Be on Al's site next to Ti on Al's site in wurtzite AlN (P63mc) (charge +1, spin 1/2, about Cs symmetry, nucleus: Al with 4 N at 1.87 to 1.89 Å, 1.89 Å from the atom with the most spin) was studied in r2SCAN on HSE06 geometries, where its aluminum-27 nuclear quadrupole coupling eQV_zz/h equals 4.21 MHz and its spin-up minus spin-down electron count in the atom's Voronoi cell equals -0.003 electrons. Cr on Al's site in alpha-Al2O3 (R-3c) (charge -2, spin 5/2, about C3 symmetry, nucleus: Al with 6 O at 1.83 to 1.99 Å, 3.24 Å from the atom with the most spin, mean of 3 alike) was studied in HSE06, where its aluminum-27 nuclear quadrupole coupling eQV_zz/h equals -7.40 MHz, its asymmetry of the EFG tensor equals 0.16, its spin-up minus spin-down electron count in the atom's Voronoi cell equals 0.003 electrons, its s contribution to the site's PAW-sphere spin magnetisation equals 0.001 electrons, its p-projected spin magnetization within the atom's PAW sphere equals 0.001 electrons and its d contribution to the site's PAW-sphere spin magnetisation equals 0.001 electrons.